Simulation summary

1. InGaSeS in Ima2: HSE (remark: doubtful: it includes the strain energy of another functional's geometry) excess enthalpy over a mechanical mixture of I4/mcm InGaSe₂ and I4/mcm InGaS₂ 2.144 meV atom⁻¹